Calculated properties

crystal  symmetry  method  bulk elastic modulus [GPa]  lab value
CsCa3SiAs  #129  DFT-r2SCAN  26  -
CuMg4O5  #5  r2SCAN+U  166  -
Mg9In2O12  #12  DFT-r2SCAN  160  -
Y4Ir2CuAg  #123  DFT-r2SCAN  106  -
ThP2O7  #63  DFT-r2SCAN  31  -
OsSbTe  P21/c  r2SCAN+rVV10  132  -
HgZnSi2As4  #82  r2SCAN+rVV10  75  -
In6Sb2As3P  #1  r2SCAN+rVV10  56  -
K16CoMo7O32  #6  r2SCAN+U  33  -
Ca2TaSbO7  #74  DFT-r2SCAN  156  -
CaThSb2  #166  DFT-r2SCAN  52  -
Ti2NbWC4  #194  DFT-r2SCAN  308  -
Gd3LuPa4O16  P-4m2  DFT-r2SCAN  209  -
Mg2Zn2TeS3  #115  DFT-r2SCAN  60  -
Ag2CdSiTe3Se  Cm  r2SCAN+rVV10  47  -
KTa2W4N8  #25  DFT-r2SCAN  171  -
Hg2Ni3O8  #12  r2SCAN+U  154  -
Mg2RuZn3  R-3m  DFT-r2SCAN  102  -
NiGaSi  #62  DFT-r2SCAN  143  -
Ir3Pt5P3  #109  DFT-r2SCAN  259  -
NaNbO3  R3c  r2SCAN+rVV10  126  NaNbO3 (Pbcm): bulk modulus = 157.5 GPa (298 K)
Cr3Os2Ag2  #139  DFT-r2SCAN  151  -
SbO(AsO4)  #19  DFT-r2SCAN  67  -
PtGe3O8  #12  DFT-PBEsol  232  -